At the PBEsol level, rhombohedral Hg6YLu in R-3m shows a volume of 22 Å³ per atom.